Ga2Al4P3Bi3 [P-4m2]; PBEsol; shear modulus (VRH average): 29.59 GPa; modulus of elasticity (Hill average): 76.02 GPa; elastic stiffness coefficient c11: 102.7 GPa; elastic stiffness coefficient c12: 29.96 GPa; elastic stiffness coefficient c13: 43.81 GPa; elastic stiffness coefficient c33: 89.14 GPa
RbNaTe [P4/nmm]; PBEsol; shear modulus (VRH average): 9.01 GPa; modulus of elasticity (Hill average): 23.00 GPa; elastic stiffness coefficient c11: 31.75 GPa; elastic stiffness coefficient c12: 6.33 GPa; elastic stiffness coefficient c13: 13.12 GPa
Cd2Sn2NAs3 [C2]; SOGGA; shear modulus (VRH average): 24.15 GPa; modulus of elasticity (Hill average): 64.67 GPa; ν_VRH: 0.339; polycrystalline P-wave velocity: 4.037 km s⁻¹; transverse wave speed cT in a polycrystalline solid: 1.991 km s⁻¹; ΘD (elastic): 231.1 K
Be3Cd2Zn2S7 [R3m]; PET-OMAD-S (machine-learned potential); shear modulus (VRH average): 31.50 GPa; modulus of elasticity (Hill average): 82.81 GPa; elastic stiffness coefficient c11: 114.4 GPa; elastic stiffness coefficient c12: 48.16 GPa; elastic stiffness coefficient c13: 46.79 GPa; elastic stiffness coefficient c33: 165.4 GPa
orthorhombic GeNiRuSiSr [C222_1]; PET-OMat-S (machine-learned potential); shear modulus (VRH average): 53.37 GPa; modulus of elasticity (Hill average): 130.2 GPa; max. Γ phonon freq. (computed cell): 402.3 cm^-1; ΔE_mix vs. I-4m2 SrNiRuGe2 and I-4m2 SrNiRuSi2: -1.752 meV/atom; ν_VRH: 0.220; polycrystalline P-wave velocity: 4.838 km s⁻¹
CsTlBa2Br6 [R3]; PBEsol; shear modulus (VRH average): 3.80 GPa; modulus of elasticity (Hill average): 10.51 GPa; elastic stiffness coefficient c11: 23.85 GPa; elastic stiffness coefficient c12: 16.44 GPa; elastic stiffness coefficient c13: 12.64 GPa
tetragonal AuCo2Si2 [P4/mbm]; MACE-MPA-0 (machine-learned potential); shear modulus (VRH average): 24.90 GPa; modulus of elasticity (Hill average): 71.67 GPa; elastic stiffness coefficient c11: 223.8 GPa; elastic stiffness coefficient c12: 217.2 GPa; elastic stiffness coefficient c13: 129.7 GPa; elastic stiffness coefficient c33: 364.2 GPa
orthorhombic CHfMoN [Pmn2_1]; PET-MAD-S 1.6 (machine-learned potential); shear modulus (VRH average): 162.2 GPa; modulus of elasticity (Hill average): 408.4 GPa; ν_VRH: 0.258; polycrystalline P-wave velocity: 6.780 km s⁻¹; transverse wave speed cT in a polycrystalline solid: 3.870 km s⁻¹; ΘD (elastic): 567.0 K
MgHg2Zn5S8 [P3m1]; PET-OMAD-S+D3(BJ) (machine-learned potential); shear modulus (VRH average): 24.46 GPa; modulus of elasticity (Hill average): 65.94 GPa; elastic stiffness coefficient c11: 102.9 GPa; elastic stiffness coefficient c12: 57.21 GPa; elastic stiffness coefficient c13: 50.31 GPa; elastic stiffness coefficient c33: 131.5 GPa
tetragonal BHfInTi2 [P4/mmm]; PET-OMat-S (machine-learned potential); shear modulus (VRH average): 84.02 GPa; modulus of elasticity (Hill average): 204.9 GPa; elastic stiffness coefficient c11: 255.2 GPa; elastic stiffness coefficient c12: 61.13 GPa; elastic stiffness coefficient c13: 45.50 GPa; elastic stiffness coefficient c33: 281.3 GPa
tetragonal CCaNNi [P4/nmm]; MACE-MPA-0 (machine-learned potential); shear modulus (VRH average): 66.01 GPa; modulus of elasticity (Hill average): 169.0 GPa; elastic stiffness coefficient c11: 179.3 GPa; elastic stiffness coefficient c12: 120.6 GPa; elastic stiffness coefficient c13: 84.85 GPa; elastic stiffness coefficient c33: 212.6 GPa
rhombohedral SeSiY2 [R-3m]; PET-OMAD-S (machine-learned potential); shear modulus (VRH average): 43.97 GPa; modulus of elasticity (Hill average): 108.5 GPa; elastic stiffness coefficient c11: 119.5 GPa; elastic stiffness coefficient c12: 34.92 GPa; elastic stiffness coefficient c13: 47.32 GPa; elastic stiffness coefficient c33: 112.6 GPa
trigonal CoMn2 [P-3m1]; SevenNet-l3i5 (machine-learned potential) (remark: doubtful); shear modulus (VRH average): 63.19 GPa; modulus of elasticity (Hill average): 170.5 GPa; elastic stiffness coefficient c11: 364.3 GPa; elastic stiffness coefficient c12: 172.2 GPa; elastic stiffness coefficient c13: 79.83 GPa; elastic stiffness coefficient c33: 323.4 GPa
Rb2CaI3Cl [Immm]; PBEsol; shear modulus (VRH average): 5.69 GPa; modulus of elasticity (Hill average): 15.14 GPa; ν_VRH: 0.331; polycrystalline P-wave velocity: 2.527 km s⁻¹; transverse wave speed cT in a polycrystalline solid: 1.270 km s⁻¹
TiNbMo2 [Pm]; PET-OMat-S (machine-learned potential); shear modulus (VRH average): 45.55 GPa; modulus of elasticity (Hill average): 126.4 GPa; ν_VRH: 0.387; polycrystalline P-wave velocity: 5.432 km s⁻¹; transverse wave speed cT in a polycrystalline solid: 2.332 km s⁻¹; ΘD (elastic): 308.2 K
monoclinic Ag2Al2O3S [Pc]; MACE-MPA-0 (machine-learned potential); shear modulus (VRH average): 24.24 GPa; modulus of elasticity (Hill average): 65.48 GPa; max. Γ phonon freq. (computed cell): 848.3 cm^-1; ΔE_mix vs. Pna21 AgAlO2 and Pna21 AgAlS2: -3.563 meV/atom; ν_VRH: 0.351; polycrystalline P-wave velocity: 4.665 km s⁻¹